Simulation summary

With r2SCAN, we obtain for RbCuPdSe5 (space group P21/m) a bulk modulus of 26 GPa.